LuIn2GaO6 (R3); PBE; mass per unit volume: 7.543 g/cm³; mean nearest-neighbor separation: 2.081 Å; lattice parameter a: 5.471 Å
In3Ga2AlP6 (P3m1); PBEsol; mass per unit volume: 4.244 g/cm³; mean nearest-neighbor separation: 2.425 Å; lattice parameter a: 3.989 Å; c lattice constant: 19.78 Å; mean distance between the phosphorus site and the 4 closest atoms: 2.454 Å
Zn2SeTe (C2/m); rev-vdW-DF2; mass per unit volume: 5.858 g/cm³; mean nearest-neighbor separation: 2.625 Å; lattice parameter a: 13.42 Å; unit-cell parameter b: 3.745 Å; c lattice constant: 7.614 Å; cell angle beta (conventional cell): 92.22 deg
calcium sulfate (CaSO4) (Pmn21); PBEsol; mass per unit volume: 2.953 g/cm³; mean nearest-neighbor separation: 1.618 Å; lattice parameter a: 6.867 Å; unit-cell parameter b: 4.740 Å; c lattice constant: 4.704 Å; mean distance between the calcium site and the 6 closest atoms: 2.433 Å; vs lab value: CaSO4 (anhydrite, Cmcm): density = 2.9 g/cm³